Q: What does ωB97X-D3(BJ) give for the product complex of the gas-phase abstraction Al(CH3CH(CH3)O)(CH3)2 + CF3 → Al(CH3CH(CH2)O)(CH3)2 + CHF3 (spin multiplicity 2)?
A: The C-H distance (bond that the reaction breaks) is 2.89 Å, the C-H Mayer bond order (bond that the reaction breaks) is 0.00, the C-H distance (bond that the reaction forms) is 1.10 Å and the C-H Mayer bond order (bond that the reaction forms) is 0.96.

Task: estimate the PBE0-D3(BJ)/SMD//B3LYP-D4 result for NH$_{3}$-mediated Ge–Si bond hydrolysis in GeH$_{3}$–SiH$_{3}$ (SiGe cluster model) in water (adduct-free direct pathway, 1 M etchant, 3 added explicit waters) (remark: this method missed its lab check; rough, as its top isn't a saddle; ωB97M-V's barriers for Ge and SiGe are far above those from measured etch rates).
Answer: Gibbs energy barrier at 25 °C (largest rise from the reactants or any minimum reached first) 149.4 kJ/mol and log10 of the Eyring rate per bond in s⁻¹ (25 °C, 1 mol/L of etchant) -13.4

Task: estimate the rev-vdW-DF2 result for an ordered monolayer of the amine C12H27N (R-NH2 → RNH2*, R = dodecyl) on clean RuO$_{2}$(110) (2.55 molecules/nm², 1 per cell) (remark: r2SCAN+rVV10's magnetism here may be an artefact; without spin, though the layer may be magnetic).
Answer: number of gauche bonds in the tails 0 per cell, mean number of bonds to the surface 1 per molecule and bond length from the molecule's N to the surface's Ru 2.14 Å

Q: What does rev-vdW-DF2 give for an ordered monolayer of the amine C8H19N (R-NH2 → RNH2*, R = octyl) on Cu(110) (clean surface) (4.46 molecules/nm², 2 per cell) (remark: this kind of calculation missed its lab check; such tilts were far too large)?
A: The mean tilt of the tails from the surface normal is 37.5 degrees.